Simulation summary

According to HSE06 hybrid DFT, the (0 0 1) surface plane of monoclinic MgSnSi<sub>2</sub>O<sub>6</sub> in C2/c, monoclinic (10.3 Å thick layer) has a γ<sub>surf</sub> of 0.67 J/m2.
According to HSE06 hybrid DFT, the (1 1 0) surface plane of tetragonal MgHfZrPd in P4mm, tetragonal (13.8 Å thick layer) (remark: doubtful: it includes the strain energy of another functional's geometry) has a γ<sub>surf</sub> of 1.65 J/m2.
According to PET-OMAD-S (machine-learned potential), the (1 0 0) surface plane of tetragonal InAl<sub>2</sub>P<sub>2</sub>Sb in I-4m2, tetragonal (8.2 Å thick layer) has a γ<sub>surf</sub> of 0.70 J/m2.
At the GGA-PBEsol level, the (0 1 0) surface plane of orthorhombic TiNbRu<sub>3</sub>Al in Amm2, orthorhombic (4.3 Å thick layer) shows a γ<sub>surf</sub> of 2.59 J/m2.
At the GGA-PBEsol level, the (1 0 0) surface plane of tetragonal K<sub>3</sub>OBr in P4/mbm, tetragonal (18.2 Å thick layer) shows a γ<sub>surf</sub> of 0.27 J/m2.
At the r²SCAN+SOC level, the (11-20) surface plane of rhombohedral CsIBr<sub>2</sub> in R-3m, rhombohedral (12.8 Å thick layer) (remark: doubtful: it includes the strain energy of another functional's geometry) shows a γ<sub>surf</sub> of 0.09 J/m2.
At the r²SCAN+SOC level, the (1 0 0) surface plane of tetragonal Pd<sub>2</sub>Au<sub>2</sub>Bi in P4/mbm, tetragonal (3.6 Å thick layer) (remark: doubtful: it includes the strain energy of another functional's geometry) shows a γ<sub>surf</sub> of 1.12 J/m2.
According to HSE06 hybrid DFT, the (101) surface of Sc5Co4Pd in P4/mmm (9.1 Å film) (remark: doubtful: it includes the strain energy of another functional's geometry) has a γ<sub>surf</sub> of 2.15 J/m2.
According to PET-MAD-S 1.6 (machine-learned potential), the (0 1 0) surface plane of orthorhombic Ca<sub>2</sub>In in Pnma, orthorhombic (5.3 Å thick layer) has a γ<sub>surf</sub> of 0.61 J/m2.
At the TM level, the (0 1 0) surface plane of orthorhombic YRh<sub>2</sub>Bi<sub>2</sub> in Pmmn, orthorhombic (7.1 Å thick layer) (remark: doubtful: it includes the strain energy of another functional's geometry) shows a γ<sub>surf</sub> of 1.05 J/m2.
According to HSE06 hybrid DFT, the (010) surface of Hf5Zr2N2 in C2/m (4.4 Å film) (remark: doubtful: it includes the strain energy of another functional's geometry) has a γ<sub>surf</sub> of 1.56 J/m2.
According to WC, the (100) surface of Sr2Pd2Bi3 in C2/m (5.3 Å film) (remark: doubtful: it includes the strain energy of another functional's geometry) has a γ<sub>surf</sub> of 0.59 J/m2.
At the HSE06 hybrid DFT level, the (0 1 0) surface plane of monoclinic ScBi<sub>3</sub>Se<sub>6</sub> in P2<sub>1</sub>/m, monoclinic (6.0 Å thick layer) (remark: doubtful: it includes the strain energy of another functional's geometry) shows a γ<sub>surf</sub> of 0.45 J/m2.
According to SCAN+rVV10, the (1 0 0) surface plane of tetragonal Th<sub>2</sub>NSbO in I-4m2, tetragonal (6.0 Å thick layer) (remark: doubtful: it includes the strain energy of another functional's geometry) has a γ<sub>surf</sub> of 1.59 J/m2.
According to r2SCAN meta-GGA, the (1 1 0) surface plane of cubic Pd<sub>2</sub>AuZn in Fm-3m, cubic (4.4 Å thick layer) has a γ<sub>surf</sub> of 1.25 J/m2.
According to GGA-PBEsol, the (1 0 0) surface plane of orthorhombic Fe<sub>2</sub>Pd<sub>6</sub>Cu in Fmmm, orthorhombic (3.9 Å thick layer) has a γ<sub>surf</sub> of 1.96 J/m2.
According to HSE06 hybrid DFT, the (1 1 0) surface plane of orthorhombic CdZnS<sub>2</sub> in Pmc2<sub>1</sub>, orthorhombic (3.4 Å thick layer) has a γ<sub>surf</sub> of 0.28 J/m2.
According to MEAM (force field), the (1 1 1) surface plane of cubic Fe in Fm-3m, cubic (5.9 Å thick layer) has a γ<sub>surf</sub> of 2.09 J/m2. Measurements on Fe (Im-3m) find a mean surface energy of 2.1 J/m² (generally measured just below the melting point).
At the SCAN+rVV10 level, the (11-20) surface of Y2LuScO6 in P-6m2 (7.2 Å film) (remark: doubtful: it includes the strain energy of another functional's geometry) shows a γ<sub>surf</sub> of 1.51 J/m2.
According to HSE06 hybrid DFT, the (10-11) surface plane of hexagonal TiAg<sub>2</sub> in P6/mmm, hexagonal (11.1 Å thick layer) (remark: doubtful: it includes the strain energy of another functional's geometry) has a γ<sub>surf</sub> of 1.18 J/m2.
At the HSE06 hybrid DFT level, the (0 1 0) surface plane of monoclinic Sr<sub>2</sub>AgGe<sub>2</sub> in C2/m, monoclinic (9.3 Å thick layer) (remark: doubtful: it includes the strain energy of another functional's geometry) shows a γ<sub>surf</sub> of 0.84 J/m2.
At the SevenNet-l3i5 (machine-learned potential) level, the (1 0 0) surface plane of tetragonal SrLa<sub>2</sub>S<sub>2</sub>F<sub>4</sub> in I4/mmm, tetragonal (4.0 Å thick layer) shows a γ<sub>surf</sub> of 0.50 J/m2.
At the GGA-PBEsol level, the (0 0 1) surface plane of monoclinic SrTlO<sub>2</sub>Br in P2<sub>1</sub>/m, monoclinic (16.4 Å thick layer) shows a γ<sub>surf</sub> of 0.49 J/m2.
According to MACE-MPA-0 (machine-learned potential), the (001) surface of ScGaO3 in C2/c (5.3 Å film) has a γ<sub>surf</sub> of 1.19 J/m2.
At the r²SCAN+SOC level, the (100) surface of YAu in Cmcm (11.1 Å film) shows a γ<sub>surf</sub> of 1.25 J/m2.
According to SevenNet-0 (machine-learned potential), the (1 1 0) surface plane of monoclinic Cs<sub>2</sub>TaF<sub>2</sub>Br<sub>4</sub> in C2/m, monoclinic (12.2 Å thick layer) has a γ<sub>surf</sub> of 0.03 J/m2.
According to r2SCAN meta-GGA, the (10-10) surface plane of hexagonal CaMgCu in P-62m, hexagonal (6.5 Å thick layer) has a γ<sub>surf</sub> of 0.85 J/m2.
According to r²SCAN+SOC, the (11-20) surface plane of rhombohedral Ti<sub>2</sub>In<sub>2</sub>N in R-3m, rhombohedral (10.9 Å thick layer) (remark: doubtful: it includes the strain energy of another functional's geometry) has a γ<sub>surf</sub> of 1.31 J/m2.
According to r2SCAN meta-GGA, the (1 0 0) surface plane of orthorhombic V<sub>5</sub>Ge in Cmmm, orthorhombic (4.1 Å thick layer) has a γ<sub>surf</sub> of 2.41 J/m2.
At the SCAN level, the (0 0 1) surface plane of orthorhombic LiO<sub>2</sub> in Pbca, orthorhombic (7.4 Å thick layer) (remark: doubtful: it includes the strain energy of another functional's geometry) shows a γ<sub>surf</sub> of 0.42 J/m2.
According to r²SCAN+D3(BJ)-ATM, the (10-11) surface plane of rhombohedral Y<sub>3</sub>Se<sub>2</sub> in R-3c, rhombohedral (5.7 Å thick layer) has a γ<sub>surf</sub> of 0.92 J/m2.
At the GGA-PBEsol level, the (1 0 0) surface plane of orthorhombic Hg<sub>3</sub>Zn<sub>2</sub>Te<sub>5</sub> in Imm2, orthorhombic (4.5 Å thick layer) shows a γ<sub>surf</sub> of 0.19 J/m2.